First-principles data

- ScGaGeTe in P21/m, 2/2 SL: WC (remark: doubtful: it includes the strain energy of another functional's geometry) formation energy -0.5 eV per atom
- HfTiIr2 in Pmma, 4/4 SL: DFT-PBEsol formation energy -0.9 eV per atom
- PtGaSi in P4/nmm: r²SCAN-L (remark: doubtful: it includes the strain energy of another functional's geometry) formation energy -0.4 eV per atom
- ReWTe4 in P-6m2, 1 + 1 superlattice: PBEsol+SOC density of states within about 0.4 eV of the Fermi level 0.503 states/eV per atom, largest spin moment on one atom 0.006 μB
- Ag5Pd5Sn2 in Pmmm, 1/1 SL: SevenNet-l3i5 (machine-learned potential) formation energy -0.2 eV per atom
- UCo4Sn in F-43m: DFT-r2SCAN volume 14 Å³ per atom
- Te2As2S, 2D slab, bilayer, parallel stacking, Te over Te: DFT (LDA) ionization potential 5.0 eV
- Fe2Pt2NiAuCu2 in P-4m2, 1/1 SL: DFT-PBEsol volume 13 Å³ per atom